crystal, symmetry, case, functional, remark, binding energy E_b for neutral pair from neutral constituents (energy cost of separating the pair) [eV]
monoclinic HfO2, P21/c, Ca on Hf's site next to interstitial Li, HSE06 hybrid DFT, the host may rearrange around Ca_Hf(0), 4.40